Relaxed structures from a DFT study of the reaction Ti(N(CH3)2)2Cl2* → Ti(CH3NCH2)(N(CH3)2)Cl2* + H* on Al-terminated Al3Ti(110) precovered with 2.9 N(CH3)2 per nm²

They can include metastable forms and reference structures, such as a clean host or a free molecule. Learned potentials proposed many of the starting structures, and made any amorphous part.

A slab (Al66C8H24N4Ti18), relaxed in rev-vdW-DF2 with the first 48 atoms held:
120
Lattice="10.842 0 0 -2.7105 12.9145 0 0 0 27.5" pbc="T T F"
Al 1.355 2.152 6
Al 4.066 2.152 6
Al 6.776 2.152 6
Al 9.487 2.152 6
Al -1.355 6.457 6
Al 1.355 6.457 6
Al 4.066 6.457 6
Al 6.776 6.457 6
Al -1.355 10.762 6
Al 1.355 10.762 6
Al 4.066 10.762 6
Al 6.776 10.762 6
Al 0 0 7.355
Ti 2.711 0 7.355
Al 5.421 0 7.355
Ti 8.132 0 7.355
Ti 0 4.305 7.355
Al 2.71 4.305 7.355
Ti 5.421 4.305 7.355
Al 8.132 4.305 7.355
Al 0 8.61 7.355
Ti 2.711 8.61 7.355
Al 5.421 8.61 7.355
Ti 8.131 8.61 7.355
Al 1.355 2.152 8.71
Al 4.066 2.152 8.71
Al 6.776 2.152 8.71
Al 9.487 2.152 8.71
Al -1.355 6.457 8.71
Al 1.355 6.457 8.71
Al 4.066 6.457 8.71
Al 6.776 6.457 8.71
Al -1.355 10.762 8.71
Al 1.355 10.762 8.71
Al 4.066 10.762 8.71
Al 6.776 10.762 8.71
Ti 0 0 10.066
Al 2.711 0 10.066
Ti 5.421 0 10.066
Al 8.132 0 10.066
Al 0 4.305 10.066
Ti 2.71 4.305 10.066
Al 5.421 4.305 10.066
Ti 8.132 4.305 10.066
Ti 0 8.61 10.066
Al 2.711 8.61 10.066
Ti 5.421 8.61 10.066
Al 8.131 8.61 10.066
Al 6.767 2.15 11.416
Al 1.374 2.16 11.424
Al 4.057 2.156 11.439
Al 9.503 2.15 11.411
Al 1.337 6.463 11.391
Al 6.793 6.454 11.391
Al -1.368 10.763 11.378
Al 1.36 10.766 11.377
Al 4.064 10.766 11.402
Al 6.77 10.761 11.401
Al 4.068 6.46 11.455
Al 9.483 6.455 11.493
Ti 0.005 4.285 12.737
Ti 2.711 8.615 12.737
Ti 8.125 8.645 12.719
Ti -0.001 12.849 12.719
Ti 8.13 0.004 12.791
Ti 5.423 4.312 12.765
Al -0.016 8.631 12.848
Al 8.148 4.276 12.879
Al 0.012 0.005 12.977
Al 5.405 0.015 12.985
Al 2.707 4.343 12.963
Al 5.429 8.587 12.976
Al -1.371 10.735 14.015
Al 1.378 10.727 14.009
Al 4.063 10.76 14.043
Al 6.77 10.77 14.048
Al 1.325 2.17 14.116
Al 4.104 2.197 14.138
Al 6.773 2.175 14.073
Al 9.485 2.161 14.068
Al 6.74 6.361 14.057
Al 1.396 6.562 14.065
Al -1.342 6.482 14.339
Al 4.075 6.526 14.366
N 2.702 2.041 15.577
N 7.957 6.31 15.622
N 0.19 6.713 15.64
H 0 12.826 15.621
H -0.046 8.825 15.775
H 8.422 4.25 15.885
H 7.917 8.417 15.929
H 2.735 4.101 16.055
H 0.287 4.634 16.063
H 3.476 8.77 16.147
N 4.178 6.782 16.221
C 2.702 0.761 16.317
C 7.925 5.068 16.43
C 0.254 7.976 16.407
C 7.715 7.49 16.49
C 2.697 3.131 16.566
C 0.399 5.596 16.586
H 6.899 4.746 16.652
H 4.86 4.856 16.711
H 6.671 7.523 16.835
H 1.273 8.163 16.777
C 3.891 8.047 16.866
H 1.8 0.681 16.952
H 3.595 0.69 16.965
H 1.41 5.65 17.026
H 3.572 3.046 17.233
H 1.786 3.087 17.19
C 4.548 5.788 17.202
H -0.424 7.934 17.276
H 4.801 8.503 17.314
H 8.453 5.221 17.385
H -0.329 5.641 17.413
H 8.371 7.46 17.376
H 3.165 7.926 17.698
H 3.704 5.55 17.887
H 5.379 6.131 17.854
